Computed values

HfVBr6 (P-31m), Hf_i^{0} center, supercell of 24 atoms / LDA / net spin magnetisation per cell 8.933 Bohr magnetons / largest single-site spin moment (m_max) 2.233 Bohr magnetons
Na2MgH4S2O8 (P-1), P substituting for O (site 4 of 4), 1 in 16 / r2SCAN+D3(BJ) / net spin magnetisation per cell 1 Bohr magnetons / largest single-site spin moment (m_max) 0.352 Bohr magnetons
Ga2Te5 (I4/m), Co_Te center (4-fold site), 1/20 substitution / r2SCAN+rVV10 / net spin magnetisation per cell 1 Bohr magnetons / largest single-site spin moment (m_max) 1.334 Bohr magnetons
ordered Hg0.8Zn0.2Se (I-4m2), Ag_Zn center, 1/5 substitution / HSE06 (remark: doubtful) / net spin magnetisation per cell 0.250 Bohr magnetons / largest single-site spin moment (m_max) 0.028 Bohr magnetons
MnPd12Au3 (P4/mmm), V_Pd^{0} center (site 2 of 5), supercell of 32 atoms / PBEsol (remark: doubtful) / net spin magnetisation per cell 9.841 Bohr magnetons
orthorhombic WO3 (Pbcn), Hf_W center, 1/8 substitution / vdW-DF-C09 (remark: doubtful: the moment doesn't fit the electron count, so bands are partly filled on this k-mesh) / net spin magnetisation per cell 1.332 Bohr magnetons / largest single-site spin moment (m_max) 0.100 Bohr magnetons
Rb5NaO2Te (P4/mmm), V_Rb^{0} center (12-fold site), supercell of 36 atoms / PBEsol (remark: doubtful) / net spin magnetisation per cell 1 Bohr magnetons
Ni3V2O8 (Cmce), Pt substituting for Ni (site 2 of 2), 1 in 6 / vdW-DF-cx / net spin magnetisation per cell 10 Bohr magnetons / largest single-site spin moment (m_max) 1.498 Bohr magnetons